DFT results

We ran DFT (r2SCAN) on NaTl3Zn2F8 (space group P-3m1) and found that its fluorine 2p occupation number per atom is 5.7 and its fluorine 2p band centre (filled states only, valence band top at zero) is -2.41 eV.